{"compound": "InAl2As2Sb", "space_group": "Imm2", "method": "r²SCAN", "electron effective mass m* [mₑ]": 0.09}
{"compound": "LaAlO3", "space_group": "I4/mcm, tetragonal", "observed": "LaAlO3 (perovskite, R-3c): band gap = 5.6 eV", "method": "GGA-PBEsol", "computed smallest direct gap [eV]": 3.570}